Computed values

Q: What does r2SCAN+SOC give for tetragonal Ni2CoCr (space group P4/mmm, #123)?
A: The magnetization M is 1.0 Bohr magnetons per atom.

Task: estimate the DFT (LDA) result for MnHgSeTe (space group P3m1) (remark: not the ground state).
Answer: magnetization M 1.2 Bohr magnetons per atom

Task: estimate the optB88-vdW+U result for SrCuO6I (space group P312) (+0.75% uniaxial strain along [1-100]).
Answer: magnetization M 0.2 Bohr magnetons per atom

Task: estimate the hybrid DFT (HSE06) result for orthorhombic Cu2Pd2Pt2FeCr (space group C222, #21) (remark: not the ground state).
Answer: magnetization M 1.0 Bohr magnetons per atom

Task: estimate the HSE12 result for VOCl (space group Pmmn).
Answer: magnetization M 0.7 Bohr magnetons per atom

Task: estimate the LDA (VWN) result for FeNi2HgN (space group P4/mmm).
Answer: magnetization M 0.4 Bohr magnetons per atom

Task: estimate the vdW-DF2 result for O3-cobalt dioxide.
Answer: magnetization M 0.3 Bohr magnetons per atom

Q: What does r2SCAN+SOC give for cubic RuTiSr2O6 (space group Fm-3m, #225)?
A: The magnetization M is 0.2 Bohr magnetons per atom.